Calculations on an O atom (bonded to 1 Ga and 3 Zn; 2.68 Å from the defect) at interstitial H (charge +1; as a hydroxyl; nearest metals Zn at 2.4 Å, Zn at 2.5 Å, In at 2.7 Å, Ga at 2.7 Å and Zn at 2.8 Å) in a-InGaZnO4 cooled at a rate of 3 × 10¹² K/s with HSE06 on r²SCAN geometries (remark: such values missed their lab check; a learned potential made the glass; includes a lasting rearrangement of the glass) yield a ¹⁷O quadrupolar coupling constant C_Q of -3.24 MHz.